Compound	Space group	System	Method	Result
La6CN2O3	C2/m	F substituting for O (site 1 of 2), 16.7% F	SCAN+rVV10	density of states within about 0.4 eV of the Fermi level 0.282 states/eV per atom
VMoIr6	P-6m2	neutral oxygen at an interstitial site (O_i), 24-atom cell	HSE	density of states within about 0.4 eV of the Fermi level 0.381 states/eV per atom
CaAu2Al	P6_3/mmc	-	HSE	density of states within about 0.4 eV of the Fermi level 0.291 states/eV per atom
Ag4Sn2Se5	P-1	sulfur atom occupying a selenium lattice site (SSe) (next to 6 Sn), 1 in 15	r2SCAN+SOC	density of states within about 0.4 eV of the Fermi level 0.463 states/eV per atom
Hf3Zr2MnGaSb2	Amm2	-	rev-vdW-DF2	density of states within about 0.4 eV of the Fermi level 0.612 states/eV per atom; spin polarisation near the Fermi level 15.93 %; largest spin moment on one atom 3.443 μB
rock-salt InAs	Fm-3m	-	HSE12s	density of states within about 0.4 eV of the Fermi level 0.493 states/eV per atom
PtCu6Zn	P-6m2	Ag substituting for Cu (site 1 of 2), 1 in 18	HSE	density of states within about 0.4 eV of the Fermi level 0.263 states/eV per atom
ZrTiPd2Cu2Al2	P-4m2	neutral copper-on-titanium antisite defect (CuTi), 32-atom cell	r2SCAN+D3(BJ)	density of states within about 0.4 eV of the Fermi level 0.464 states/eV per atom